First-principles data

DFT (r2SCAN) gives a neutral Ga vacancy in Ga2SbP in I-42d a change in total supercell magnetisation on introducing a vacancy of 0.00 Bohr magnetons.
DFT (r2SCAN) predicts that the (201) surface of Pd2Au5Zn in Pbam has a r2SCAN-calculated energy of nondissociative adsorption of H2S of -0.76 eV.